First-principles data

Q: What does transition-state theory on optB88-vdW//r²SCAN+rVV10 (no better than guessing on published processes) give for the initial uptake of trimethylaluminium with no inhibitor on bare Cu(111) versus amorphous Al2O3 with 7.2 OH per nm² (precursor at 10 Pa) (remark: r2SCAN+rVV10 missed its lab check on sticking probabilities; first steps on ideal surfaces, not a film's selectivity; one patch of a glass that a learned potential made; the limits are for a further step that takes 1 s or no time; the slab has a lower form; this approach missed its lab check on selectivity; uptake on Cu(111) may be too high)?
A: The minimum log10 ratio of the uptake rate on Cu(111) to that on Al₂O₃ at 150 °C is -8.7, the minimum log10 ratio of the uptake rate on Cu(111) to that on Al₂O₃ at 250 °C is -7.9, the minimum log10 ratio of the uptake rate on Cu(111) to that on Al₂O₃ at 350 °C is -7.4, the upper estimate of log10 of the uptake rate on Cu(111) relative to Al₂O₃ at 150 °C is 0.0, the upper estimate of log10 of the uptake rate on Cu(111) relative to Al₂O₃ at 250 °C is -0.2 and the upper estimate of log10 of the uptake rate on Cu(111) relative to Al₂O₃ at 350 °C is -0.5.